compound  symmetry  system  theory  result
InAl2N2Sb  P3m1  -  r2SCAN  density of electronic states g(E) within roughly 0.2 eV on either side of the Fermi level 0.208 states/eV per atom
GeTiO3  P4mm  at p = 16 GPa  HSE06  CBM effective mass 0.35 m_e